CsCo₃InSn₄ (P6/mmm) by a learned potential, on slabs that it relaxed and DFT didn't → mean surface energy γ of the equilibrium morphology (slabs relaxed by ML force field, not by DFT) 0.58 J m⁻², relative area of the predominant {hkl} family on the equilibrium crystal shape (ECS), from MLIP-optimized slabs without DFT reoptimization 49 %, flatness of the equilibrium crystal shape from slabs relaxed with a machine-learning potential rather than DFT 2.43, Wulff shape elongation (MLIP-relaxed slabs, no DFT relaxation) 1, sphericity Ψ of the Wulff construction from slabs optimized with a machine-learned interatomic potential and not with DFT 0.82
La₃NdSi₄O₅N₆ (P2₁3) by a learned potential, on slabs that it relaxed and DFT didn't → mean surface energy γ of the equilibrium morphology (slabs relaxed by ML force field, not by DFT) 1.76 J m⁻², relative area of the predominant {hkl} family on the equilibrium crystal shape (ECS), from MLIP-optimized slabs without DFT reoptimization 57 %, flatness of the equilibrium crystal shape from slabs relaxed with a machine-learning potential rather than DFT 1, Wulff shape elongation (MLIP-relaxed slabs, no DFT relaxation) 1, sphericity Ψ of the Wulff construction from slabs optimized with a machine-learned interatomic potential and not with DFT 0.96
Cs2Hf4Ti3C14Te6Se6 (P3) by a learned potential, on slabs that it relaxed and DFT didn't → mean surface energy γ of the equilibrium morphology (slabs relaxed by ML force field, not by DFT) 0.42 J m⁻², relative area of the predominant {hkl} family on the equilibrium crystal shape (ECS), from MLIP-optimized slabs without DFT reoptimization 75 %, flatness of the equilibrium crystal shape from slabs relaxed with a machine-learning potential rather than DFT 5.97, Wulff shape elongation (MLIP-relaxed slabs, no DFT relaxation) 1, sphericity Ψ of the Wulff construction from slabs optimized with a machine-learned interatomic potential and not with DFT 0.58
K₃NaIr₈Zn₄Ge₈ (P4mm) by a learned potential, on slabs that it relaxed and DFT didn't → mean surface energy γ of the equilibrium morphology (slabs relaxed by ML force field, not by DFT) 0.38 J m⁻², relative area of the predominant {hkl} family on the equilibrium crystal shape (ECS), from MLIP-optimized slabs without DFT reoptimization 78 %, flatness of the equilibrium crystal shape from slabs relaxed with a machine-learning potential rather than DFT 7.83, Wulff shape elongation (MLIP-relaxed slabs, no DFT relaxation) 1, sphericity Ψ of the Wulff construction from slabs optimized with a machine-learned interatomic potential and not with DFT 0.50
LiTiSi (P6₃/mmc), face: (0 0 1) by a learned potential, on slabs that it relaxed and DFT didn't → mean surface energy γ of the equilibrium morphology (slabs relaxed by ML force field, not by DFT) 1.47 J m⁻², relative area of the predominant {hkl} family on the equilibrium crystal shape (ECS), from MLIP-optimized slabs without DFT reoptimization 31 %, flatness of the equilibrium crystal shape from slabs relaxed with a machine-learning potential rather than DFT 1.01, Wulff shape elongation (MLIP-relaxed slabs, no DFT relaxation) 1, sphericity Ψ of the Wulff construction from slabs optimized with a machine-learned interatomic potential and not with DFT 0.95, A({001})/A_total in the Wulff construction (slabs relaxed by MLIP only, not DFT) 13 %
Fe4Ge2B (I4/mcm) by a learned potential, on slabs that it relaxed and DFT didn't → mean surface energy γ of the equilibrium morphology (slabs relaxed by ML force field, not by DFT) 1.81 J m⁻², relative area of the predominant {hkl} family on the equilibrium crystal shape (ECS), from MLIP-optimized slabs without DFT reoptimization 43 %, flatness of the equilibrium crystal shape from slabs relaxed with a machine-learning potential rather than DFT 1, Wulff shape elongation (MLIP-relaxed slabs, no DFT relaxation) 1.21, sphericity Ψ of the Wulff construction from slabs optimized with a machine-learned interatomic potential and not with DFT 0.94
SrCoSi (P4/nmm) by a learned potential, on slabs that it relaxed and DFT didn't → mean surface energy γ of the equilibrium morphology (slabs relaxed by ML force field, not by DFT) 0.78 J m⁻², relative area of the predominant {hkl} family on the equilibrium crystal shape (ECS), from MLIP-optimized slabs without DFT reoptimization 50 %, flatness of the equilibrium crystal shape from slabs relaxed with a machine-learning potential rather than DFT 2.71, Wulff shape elongation (MLIP-relaxed slabs, no DFT relaxation) 1, sphericity Ψ of the Wulff construction from slabs optimized with a machine-learned interatomic potential and not with DFT 0.81
AlTi₄N₄ (I4/m), face: (0 0 1) by a learned potential, on slabs that it relaxed and DFT didn't → mean surface energy γ of the equilibrium morphology (slabs relaxed by ML force field, not by DFT) 1.78 J m⁻², relative area of the predominant {hkl} family on the equilibrium crystal shape (ECS), from MLIP-optimized slabs without DFT reoptimization 40 %, flatness of the equilibrium crystal shape from slabs relaxed with a machine-learning potential rather than DFT 1, Wulff shape elongation (MLIP-relaxed slabs, no DFT relaxation) 1.09, sphericity Ψ of the Wulff construction from slabs optimized with a machine-learned interatomic potential and not with DFT 0.86, A({001})/A_total in the Wulff construction (slabs relaxed by MLIP only, not DFT) 32 %
SrPdO3 (Pbca) by a learned potential, on slabs that it relaxed and DFT didn't → mean surface energy γ of the equilibrium morphology (slabs relaxed by ML force field, not by DFT) 0.95 J m⁻², relative area of the predominant {hkl} family on the equilibrium crystal shape (ECS), from MLIP-optimized slabs without DFT reoptimization 47 %, flatness of the equilibrium crystal shape from slabs relaxed with a machine-learning potential rather than DFT 1.08, Wulff shape elongation (MLIP-relaxed slabs, no DFT relaxation) 2.79, sphericity Ψ of the Wulff construction from slabs optimized with a machine-learned interatomic potential and not with DFT 0.82
Tl₃YF₆ (P2₁/c) by a learned potential, on slabs that it relaxed and DFT didn't → mean surface energy γ of the equilibrium morphology (slabs relaxed by ML force field, not by DFT) 0.22 J m⁻², relative area of the predominant {hkl} family on the equilibrium crystal shape (ECS), from MLIP-optimized slabs without DFT reoptimization 26 %, flatness of the equilibrium crystal shape from slabs relaxed with a machine-learning potential rather than DFT 1.02, Wulff shape elongation (MLIP-relaxed slabs, no DFT relaxation) 1.04, sphericity Ψ of the Wulff construction from slabs optimized with a machine-learned interatomic potential and not with DFT 0.94
KBiO₂ (C2/c) by a learned potential, on slabs that it relaxed and DFT didn't → mean surface energy γ of the equilibrium morphology (slabs relaxed by ML force field, not by DFT) 0.40 J m⁻², relative area of the predominant {hkl} family on the equilibrium crystal shape (ECS), from MLIP-optimized slabs without DFT reoptimization 29 %, flatness of the equilibrium crystal shape from slabs relaxed with a machine-learning potential rather than DFT 1.35, Wulff shape elongation (MLIP-relaxed slabs, no DFT relaxation) 1.26, sphericity Ψ of the Wulff construction from slabs optimized with a machine-learned interatomic potential and not with DFT 0.89
Gd₂O₃ (gadolinium sesquioxide) (P6₃mc), face: (0 0 1) by a learned potential, on slabs that it relaxed and DFT didn't → mean surface energy γ of the equilibrium morphology (slabs relaxed by ML force field, not by DFT) 0.95 J m⁻², relative area of the predominant {hkl} family on the equilibrium crystal shape (ECS), from MLIP-optimized slabs without DFT reoptimization 53 %, flatness of the equilibrium crystal shape from slabs relaxed with a machine-learning potential rather than DFT 2.29, Wulff shape elongation (MLIP-relaxed slabs, no DFT relaxation) 1, sphericity Ψ of the Wulff construction from slabs optimized with a machine-learned interatomic potential and not with DFT 0.81, A({001})/A_total in the Wulff construction (slabs relaxed by MLIP only, not DFT) 53 %